Simulation summary

r2SCAN on r2SCAN+rVV10 geometries gives a surface O atom (bonded to 3 La, and to W of the adsorbate; 0.7 Å below the adsorbate-free surface's top heavy atom) beside the adsorbed product of the step O-H* + WF6 → O-WF5* + HF on (0001)-oriented hexagonal La₂O₃ with a hydroxylated surface carrying 10.0 OH sites per nm² (coverage 0.83 per nm²) (remark: one of several forms of this termination; the surface is metastable, as it has a lower form; the product may have lower forms) a Bader charge of O (ground state) of -1.16 e.